| Compound | Space group | Case | Method | Remark | Result | expt. |
|---|---|---|---|---|---|---|
| HgCdMgS3 | Imm2, #44 | (0 1 0) slab, film thickness 6.2 Å | MS-PBEl | - | calculated direct gap Eg,dir 1.854 eV | - |
| HfTe3 | P2_1/m, #11 | substitutional Sn impurity at the Hf site (Sn_Hf), 8.33% Sn substitution | r2SCAN+rVV10 | - | lattice constant a 5.919 Å; b-axis length 3.909 Å; cell parameter along the c axis 10.22 Å; average of the 8 shortest interatomic distances from the doping site 3.158 Å; per-atom volume change ΔV/V0 0.923 % | - |
| Ti3Zr2C5 | R-3m, #166 | neutral vacant Ti site (Va_Ti) (site 2 of 2), 40-atom cell, chemical potentials of the pure elements | MACE-MPA-0 (machine-learned potential) | - | E_f 7.94 eV | - |
| karrooite (Ti2MgO5) | Cmcm, #63 | substitutional Cu impurity at the Ti site (Cu_Ti), 25% Cu substitution | DFT-r2SCAN | - | lattice constant a 3.792 Å; b-axis length 9.630 Å; cell parameter along the c axis 9.813 Å; average of the 6 shortest interatomic distances from the doping site 1.924 Å; per-atom volume change ΔV/V0 -1.355 % | - |
| Al6Au3Co | P3m1, #156 | neutral vacant Au site (Va_Au) (next to 8 Al and 3 Au), supercell of 40 atoms | HISS | - | near-Fermi-level density of states (DOS, window half-width ≈ 0.4 eV) 0.173 states/eV per atom | - |
| Sr2TeBr2 | P-3m1, #164 | substitutional Se impurity at the Br site (Se_Br), substituted fraction x = 1/12 | PBEsol+SOC | - | net spin magnetization integrated over the cell 0.963 Bohr magnetons; highest spin magnetic moment among all atomic sites 0.320 Bohr magnetons; maximum magnitude of the site-projected orbital moment 0.012 Bohr magnetons | - |
| LaAuAl6 | P4/mmm | - | DFT-PBEsol | - | near-Fermi-level density of states (DOS, window half-width ≈ 0.4 eV) 0.324 states/eV per atom | - |
| Sn2PtS6 | C2/m | sheet, 1 layer | MACE-MPA-0+D3(BJ) (machine-learned potential) | - | formation energy -0.41 eV per atom | - |
| Ra2Sn | Fm-3m | (111) surface, 19.6 Å film | DFT-PBEsol | - | surface formation energy 0.30 J m⁻² | - |
| Cu3Ag | P4/mmm, #123 | (1 1 0) slab, film thickness 7.6 Å | HSE03 | doubtful: it includes the strain energy of another functional's geometry | surface formation energy 1.12 J m⁻² | - |
| GaInNb6 | Pm-3, #200 | - | SCAN | - | near-Fermi-level density of states (DOS, window half-width ≈ 0.4 eV) 1.177 states/eV per atom | - |
| Ba2OsInO6 | Fm-3m | neutral O vacancy, 40-atom cell | DFT-r2SCAN | not the ground state | net spin magnetization integrated over the cell 12 Bohr magnetons; highest spin magnetic moment among all atomic sites 1.575 Bohr magnetons | - |
| HfZn2O4 | C2/m, #12 | - | HSE06+BSE | - | n_BSE(589 nm) 2.073 | - |
| AlB2-type ZrB2 | P6/mmm, #191 | substitutional Ga impurity at the Zr site (Ga_Zr), substituted fraction x = 1/8 | DFT (LDA) | - | substitution energy 5.40 eV | - |
| Si3Ge2Sn | Pm, #6 | neutral vacant Sn site (Va_Sn) (next to 1 Ge and 3 Si), 24-atom cell, chemical potentials of the pure elements | DFT-PBEsol | - | E_f 1.34 eV | - |
| PbSi3C2Ge2 | Fmm2, #42 | - | MACE-MPA-0 (machine-learned potential) | - | cell volume per atom 17.5 Å³/atom | - |
| Ni2CoPtGe4 | Pm, #6 | - | DFT-r2SCAN | - | average distance from Ni to its 10 nearest neighbors 2.602 Å; average distance from Co to its 10 nearest neighbors 2.549 Å | - |
| CoPtSe4 | - | Ga substituting for Co in a sheet, 1 in 6 | DFT-r2SCAN | - | substitution energy -0.31 eV | - |
| InCuPt2 | P4/mmm, #123 | - | DFT-r2SCAN | - | lattice constant a 4.042 Å; cell parameter along the c axis 3.788 Å; average distance from each atom to its closest neighbor 2.769 Å; average distance from In to its 12 nearest neighbors 2.799 Å | - |
| LaRhIn | P-62m | - | DFT-r2SCAN | - | cell volume per atom 23.2 Å³/atom | - |
| InSr3O | P6_3/mmc, #194 | (10-10) slab, film thickness 12.6 Å | mBEEF | doubtful: it includes the strain energy of another functional's geometry | surface formation energy 0.60 J m⁻² | - |
| AgSbS2 | P4mm, #99 | (1 0 0) slab, film thickness 8.2 Å | DFT-r2SCAN | - | ionization energy 4.98 eV | - |
| θ-Al2O3 | C2/m | (100) surface, 11.5 Å film | DFT-r2SCAN | - | calculated direct gap Eg,dir 5.435 eV | bulk Al2O3 (α (sapphire), R-3c): band gap = 8.8 eV |
| TaHfC2 | P4/nmm, #129 | - | optB88-vdW | - | calculated electronic band gap 0.00 eV | - |
| Ru4NiAl3Ge2 | C2/m | - | DFT-r2SCAN | - | near-Fermi-level density of states (DOS, window half-width ≈ 0.4 eV) 0.201 states/eV per atom; formation energy referenced to the C2/m phases of Ru4NiGe5 and Ru4NiAl5 -76.07 meV per atom | - |
| MgNiSi | Pnma | (010) surface, 11.9 Å film | DFT-r2SCAN | - | near-Fermi-level density of states (DOS, window half-width ≈ 0.2 eV) 0.394 states/eV per atom | - |
| Hf2Pt2S3Se5 | - | neutral Se vacancy (site 3 of 3) in a sheet, 36-atom cell | TASK | doubtful | ionization energy 5.83 eV | - |
| Mo9WGe4Si2 | P1, #1 | substitutional Sn impurity at the Si site (Sn_Si) (next to 10 Mo), substituted fraction x = 1/4 | DFT-PBEsol | - | substitution energy 1.86 eV | - |
| CoV11 | Immm, #71 | - | DFT-HSE06 | - | calculated electronic band gap 0.00 eV | - |
| GaIn4AsSb4 | Imm2, #44 | (1 0 0) slab, film thickness 9.0 Å | DFT (LDA) | doubtful: it includes the strain energy of another functional's geometry | surface formation energy 0.54 J m⁻² | - |
| hafnon (HfSiO4) | - | substitutional Pd impurity at the Hf site (Pd_Hf), substituted fraction x = 1/8 | DD-r2SCANH | - | calculated largest gap near EF 4.327 eV; calculated ε(lowest unoccupied) − ε(highest occupied) 3.252 eV | undoped HfSiO4 (amorphous): band gap = 6.0 eV |
| pyrochlore-type In2Si2O7 | - | substitutional Fe impurity at the In site (Fe_In), substituted fraction x = 1/8 | DFT-r2SCAN | - | substitution energy 0.80 eV | - |